DFT results

Calculations on orthorhombic F3 Li1 Mg1 (Pnma) with HSE06 yield a computed band-gap energy of 9.82 eV.
Calculations on Rb2LiInF6 (Fm-3m) with HSE06 yield a computed direct band gap of 7.84 eV.
Calculations on CsTlSn2Te6 (P1) (temperature: 300) with Boltzmann equation in r2SCAN yield an average phonon linewidth-to-frequency ratio at 300 K from the Boltzmann transport equation with r2SCAN of 8.4 %.
With r2SCAN+rVV10, we obtain for Ni2MnGeO6 (C2/m) a site magnetic moment (max.) of 2.84 μ_B, a net magnetization of 0.00 T and a FM stabilisation energy against the most favourable competing order of -10 meV per magnetic atom.